1. RbAuO (space group No. 139): HSE computed smallest direct band-gap energy Eg,dir 2.80 eV